[RPBE//rev-vdW-DF2] C atom adsorbed on Ru(0001) at a C precoverage of 3.9 nm⁻², lateral cell area: 1.02 nm² (remark: the same calculation in rev-vdW-DF2 missed its lab check on clean surfaces; the layer rearranges into a higher form than its reference, and a lower one may exist; the search may have missed a lower arrangement of the layer): E_form using CH4 gas and H2 gas as references = 2.33 eV, ΔE_ads relative to the clean surface (positive = weaker adsorption) = 0.87 eV
[HSE06 hybrid DFT] H at an O vacancy site in amorphous In Ta oxide with In and Ta in the atomic ratio 5:1, site-averaged, Fermi level at the conduction band minimum (n-type limit), ½O2 and ½H2 references (remark: a learned potential made the glass; not checked against measurements; single trapped electrons weren't searched, and may be lower in hybrids): defect formation energy, q = +1 = 3.25 eV
[r2SCAN meta-GGA] singly H-occupied O vacancy in amorphous In2O3 (150-atom supercells), site-averaged, Fermi level at the conduction band minimum (n-type limit), ½O2 and ½H2 references (remark: a learned potential made the glass; not checked against measurements): defect formation energy, q = +1 = 2.37 eV
[RPBE//rev-vdW-DF2] SiHI2 on Co/Si-terminated CoSi(100) in the presence of preadsorbed PF3 (4.3 × 10¹⁴ cm⁻²), lateral cell area: 1.17 nm² (remark: the same calculation in rev-vdW-DF2 missed its lab check on clean surfaces): formation energy referenced to gas-phase HI, SiH4 and H2 = -0.09 eV, ΔE_ads relative to the clean surface (positive = weaker adsorption) = 2.39 eV
[rev-vdW-DF2] Ir(cyclo[C(CH2)CHCHCHCH]) adsorbed on Ir(100) (remark: this method missed its lab check; an adsorbate's ring lies on the surface, and has nearly left its metal): E_f [reference phases: Ir(s), CH4(g), H2(g)] = 4.33 eV
[r2SCAN meta-GGA] V_O near the a-SiO2/β-Ga2O3(010) interface, 3.1 Å into the amorphous SiO2 from interface 1, at a site bonded to 2 Si, Fermi level at the VBM of β-Ga2O3, against O2 molecules (remark: one site in one model; a nearby site is lower; a lower state of another sort isn't counted; not checked against measurements): formation energy (q = +2) = 2.78 eV, formation energy (q = +1) = 4.82 eV
[r2SCAN meta-GGA] an N vacancy near the interface of SiO2 on Si3N4 (model 2), 4.9 Å into the amorphous Si3N4 from interface 2, at a site bonded to 3 Si, Fermi level at the VBM of amorphous Si3N4, against N2 molecules (remark: one site in one model; not checked against measurements): formation energy (q = +1) = 1.98 eV, formation energy (q = -1) = 5.40 eV
[HSE06 hybrid DFT] interstitial hydrogen near the interface between Si3N4 and Si(111), 0.1 Å from interface 2 on the amorphous Si3N4 side, Fermi level at the Si VBM, H2 molecules as reference, 1 N neighbours (q = +1), 1 Si neighbours (q = -1) (remark: one site in one model; not checked against measurements): formation energy (q = +1) = 0.01 eV, formation energy (q = 0) = 0.63 eV, formation energy (q = -1) = 1.30 eV
[r2SCAN meta-GGA] O vacancy close to the o-Hf0.5Zr0.5O2(100)/a-Al2O3 heterointerface, 0.1 Å into the amorphous Al2O3 from interface 2, at a site bonded to 2 Al + 1 Hf + 1 Zr, Fermi level at the VBM of orthorhombic Hf0.5Zr0.5O2, against O2 molecules (remark: one site in one model; not checked against measurements): formation energy (q = +1) = 2.67 eV, formation energy (q = 0) = 6.05 eV, formation energy (q = -1) = 10.20 eV
[optB88-vdW//rev-vdW-DF2] atomic H adsorbed on Si-terminated CoSi2(111) precovered with 2.7 (Cp) per nm², 1.49 nm² cell (remark: the same calculation in rev-vdW-DF2 missed its lab check on clean surfaces; the search may have missed a lower arrangement of the layer): formation energy E_f with respect to gaseous H2 = -0.32 eV
[r2SCAN meta-GGA] self-trapped holes (a peroxide at charge +2) in amorphous Ga-Zn oxide (Ga:Zn = 1:1), on atoms within a few Å of an O site at the top of the valence band, originally bonded to Ga at 1.99 Å, Zn at 2.00 Å, Zn at 2.04 Å, Ga at 2.05 Å, Fermi level at the conduction band minimum, against the perfect film (remark: a learned potential made the glass; not checked against measurements, and a related check on crystals missed; one site in one model; the holes would rather be in the valence band): defect formation energy, q = +2 = 3.44 eV
[optB88-vdW//rev-vdW-DF2] Mo(C6H6) adsorbed on Mo/Si-terminated tetragonal MoSi2(110) (remark: the same calculation in rev-vdW-DF2 missed its lab check): E_f [reference phases: Mo(s), CH4(g), H2(g)] = 5.70 eV